DFT results

Within r2SCAN+rVV10, the reaction Si-CH3 + HCl → Si-Cl + CH4 of one molecule with one Si-CH3 bond in hydrogenated amorphous silicon carbonitride (SiCN:H) with 39% H (modelled as Si36N22C28H54) (at one 1.87 Å bond picked for a low transition state and for a low product, with the attacked Si bonded to 2 N and 2 C, and the leaving C to 3 H and 1 Si at angles of 110°, 111° and 113° to the bond) (remark: the glass is a bond-switching model; the highest of 2 saddles) is found to have a zero-point energy correction to the transition-state energy relative to the free gas and the empty glass of 0.01 eV.
gaseous TiCl (name: titanium monochloride) was studied in r2SCAN-D4//ωB97X-D3(BJ) (remark: the doublet is spin-contaminated, so the true gap may differ much), where its electronic energy of the doublet relative to the quartet equals 0.57 eV.
hexafluorobutadiene adsorbed on amorphous Al2O3 with 7.2 OH per nm² (undissociated, 0.90 molecules/nm²) was studied in r2SCAN+rVV10 (remark: one small patch, and a learned potential made the glass; the surface is metastable, as it has a lower form), where its Q$_{Bader}$(adsorbate), net equals -0.06 e and its VL shift upon adsorption equals 0.17 eV.
Within RPBE + transition-state theory with r2SCAN vibrations, Al3Nb (I4/mmm) (0.2 at.% excess Al, D022 structure) (remark: the same calculation in r2SCAN missed its lab check on diffusion in compounds; leaves out a mechanism that could be faster; a lower path may exist) is found to have an E$_{a}$(Al, ⊥ c, 300 °C) for net transport, non-tracer of 3.19 eV, a lg(D$_{⊥c}$/(cm²/s)) of Al, net-transport non-tracer diffusivity, T = 100 °C of -43.1, a lg(D$_{⊥c}$/(cm²/s)) of Al, net-transport non-tracer diffusivity, T = 300 °C of -28.0 and a lg(D$_{⊥c}$/(cm²/s)) of Al, net-transport non-tracer diffusivity, T = 400 °C of -23.9.
Within transition-state theory on RPBE//r2SCAN+rVV10, the reaction O-SiH3* + H2O → O-SiH2(OH)* + H2 (co-reactant's ligand exchange; following O-H* + SiH3(NiPr2) → O-SiH3* + HNiPr2; the grafted Si is bonded to one O of the surface) on amorphous SiO$_{2}$ surface with an OH density of 4.1 nm⁻² (cell cross-section 1.45 nm² parallel to the surface) (remark: r2SCAN+rVV10 missed its lab check on barriers; one patch of a glass that a learned potential made) is found to have a log10 of the reaction rate per free site in s⁻¹ from the gas at 1 Torr and 100 °C of -14.7, a log10 of the reaction rate per free site in s⁻¹ from the gas at 1 Torr and 200 °C of -11.7, a log10 of the reaction rate per free site in s⁻¹ from the gas at 1 Torr and 300 °C of -9.8, a log10 of the reaction rate per free site in s⁻¹ from the gas at 1 Torr and 400 °C of -8.4, a log₁₀ of the first-order rate constant for reaction from the adsorbed state, in s⁻¹, at 100 °C of -8.0 and a log₁₀ of the first-order rate constant for reaction from the adsorbed state, in s⁻¹, at 200 °C of -4.2.
Within HSE06 on r2SCAN+rVV10 geometries, yttrium-doped ZrO$_{2}$ in the polar Pca2_1 phase, Y on 6.25% of cation sites with compensating V_O on 1.56% of O sites (on a (111) polar-phase template at -2% epitaxial strain, in its own energetically favored orientation, one Zr$_{30}$Y$_{2}$O$_{63}$ quasirandom configuration) (remark: not checked against measurements) is found to have a calculated E$_{g}$ (counting any defect levels) of 4.79 eV.
Within r2SCAN+rVV10, a surface O atom (bonded to H and Ga, and to Hf of the adsorbate; 0.9 Å below the adsorbate-free surface's top heavy atom) beside intact adsorbed Hf(NMe2)4 on OH-terminated amorphous InGaZnO$_{4}$ (6.9 OH nm⁻²) (adsorption density 0.86 nm⁻²) (remark: one small patch, and a learned potential made the glass; the surface is metastable, as it has a lower form) is found to have an O–H bond length of 0.96 Å, an O–Ga bond length of 2.00 Å and a d(O–Hf_ads) of 2.16 Å.
Within ωB97X-D3(BJ), the gas-phase ligand exchange Cu(iPr-amd) + Al(CH3)2Cl → CuCl + Al(iPr-amd)(CH3)2 (iPr-amd: N,N'-diisopropylacetamidinate) is found to have a Cu-Cl distance (new bond, first product) of 2.08 Å, a Mayer bond order of the first product's new copper–chlorine bond of 0.94, a net atomic charge of Cu in the first product by Hirshfeld partitioning of 0.42 e, a new Al–N bond length in the second product of 1.94 Å, a Mayer bond order (MBO) of the newly formed Al–N bond in the second product of 1.30 and a Hirshfeld (stockholder) charge on the second product's Al atom of 0.47 e.
Within PBEsol + non-self-consistent spin-orbit coupling on rescaled r2SCAN geometries, a freestanding (110) thin film (t = 3.98 nm) of Ta (Im-3m, cubic) (at 300 K, for charge transport in the [1-1-1] direction in a slab of 17 atomic planes) (remark: not checked against measurements) is found to have a conductance per unit width in the ballistic limit of 72.7 G₀/nm, an area-specific ballistic conductance G$_{bal}$/A of 1.43 ×10¹⁵ S/m², a (G$_{bal}$/A)/(G$_{bal}$/A)_bulk of 0.787 and an electrical conductivity normalized to the bulk value for the same constant relaxation time of 0.646.
Within DD-RSH-CAM, Y on Ga's site in GaAl7N8 (Cm) (an ordered alloy) is found to have a full width at half maximum of the emission band at room temperature for electron capture at charge +1 of 0.61 eV.
Within r2SCAN+rVV10, the reaction Mo(PhEt)2 → Mo(PhEt)* + PhEt* (Mo(PhEt)2 = bis(ethylbenzene)molybdenum) at a full inhibitor layer of bis(dimethylamino)dimethylsilane (bound by SiMe2(NMe2)2 → SiC4H12N* + C2H6N*; 1.1 per nm²) on bare TiN(100) (1.78 nm² cell) (remark: not checked against measurements; a structure isn't fully relaxed; from a constrained structure, not a true saddle) is found to have a ΔE$_{TS}$ (vs. separated reactants) of 3.73 eV and a transition-state destabilization by the inhibitor (positive if raised), inhibited minus uninhibited surface at their respective best sites of 3.75 eV.
A free-standing 1.76 nm thick (111) film of Rh (Fm-3m) (8 atomic layers, with 8 N atoms/nm² adsorbed in an ordered layer on the top face, 300 K, current along [1-21]) was studied in r2SCAN meta-GGA (remark: not checked against measurements; magnetic here, unlike the bulk, perhaps spuriously; functionals differ widely on its moments; the adsorbed layer is unstable against desorbing as molecules), where its conductance per unit width in the ballistic limit equals 35.5 G₀/nm, its area-specific ballistic conductance G$_{bal}$/A equals 1.57 ×10¹⁵ S/m², its (G$_{bal}$/A)/(G$_{bal}$/A)_bulk equals 0.679, its electrical conductivity normalized to the bulk value for the same constant relaxation time equals 0.479 and its relative contribution of the majority spin channel to the total ballistic conductance equals 48 %.